First-principles data

AlP (space group F-43m) doped with 7.6×10²⁰ cm⁻³ Si occupying 3.12% of the P sublattice, periodic array of neutral dopants, at the undoped r2SCAN lattice, site symmetry -43m by r²SCAN (remark: not checked against measurements; another form is close in energy, and other methods may prefer it) => mean Si nearest-neighbour bond length 2.423 Å, Si off-center displacement 0.00 Å, net magnetic moment per dopant 0.86 μB, average bond length of the replaced host atom before doping 2.372 Å, direction-averaged linear strain of the lattice at zero stress 0.154 %, fractional lattice constant change divided by dopant number density 2.02 Å³
Si-doped GaSb (F-43m, 6.25% of Ga sites substituted, 1.1×10²¹ cm⁻³), periodic array of neutral dopants, at the undoped r2SCAN+rVV10 lattice, site symmetry -43m by r²SCAN (remark: not checked against measurements) => mean Si nearest-neighbour bond length 2.625 Å, Si off-center displacement 0.00 Å, average bond length of the replaced host atom before doping 2.643 Å
AlAs (space group F-43m) doped with 3.4×10²⁰ cm⁻³ Si occupying 1.56% of the As sublattice, periodic array of neutral dopants, at the undoped r2SCAN lattice, site symmetry -43m by r²SCAN (remark: not checked against measurements) => mean Si nearest-neighbour bond length 2.424 Å, Si off-center displacement 0.00 Å, average bond length of the replaced host atom before doping 2.459 Å